Q: What does r2SCAN+rVV10 give for a free-standing (110) film of 8 cation layers cut from polar orthorhombic (Pca21) HfO2 (polar axis c, with 1 HF taken up on each face per 36 Å² cell) (remark: not checked against measurements)?
A: The effective coordination number in cation layer 1 (counted from the surface, mean of both faces) is 5.9, the effective coordination number in cation layer 2 (counted from the surface, mean of both faces) is 6.6, the effective coordination number in cation layer 3 (counted from the surface, mean of both faces) is 6.8 and the effective coordination number in cation layer 4 (counted from the surface, mean of both faces) is 6.8.

Q: What does r2SCAN+rVV10 give for an unsupported 6-cation-layer ZrO<sub>2</sub> (001) slab cleaved from the tetragonal P42/nmc phase (indices for (a, b, c) = (3.6, 3.6, 5.2) Å, 1 HCl(ads) per 26 Å² on each side) (remark: not checked against measurements; the film left that phase as it relaxed, and what it became depends on the search)?
A: The effective coordination number in cation layer 1 (counted from the surface, mean of both faces) is 5.9, the effective coordination number in cation layer 2 (counted from the surface, mean of both faces) is 6.4 and the effective coordination number in cation layer 3 (counted from the surface, mean of both faces) is 6.6.

Task: estimate the r2SCAN+rVV10 result for a free-standing (001) slab of polar orthorhombic (Pca21) Hf<sub>0.5</sub>Zr<sub>0.5</sub>O<sub>2</sub> with 6 cation layers (polar axis c, Hf and Zr in alternate planes, in-plane lattice relaxed, with areas as cut, with 1 × (OH⁻ added on the positive face and H⁺ added on the negative face) per 26 Å² cell) (remark: not checked against measurements).
Answer: effective coordination number in cation layer 1 (counted from the polarization's positive face) 5.6, effective coordination number in cation layer 2 (counted from the polarization's positive face) 6.8, effective coordination number in cation layer 3 (counted from the polarization's positive face) 6.7, effective coordination number in cation layer 4 (counted from the polarization's positive face) 6.8, effective coordination number in cation layer 5 (counted from the polarization's positive face) 6.6 and effective coordination number in cation layer 6 (counted from the polarization's positive face) 5.7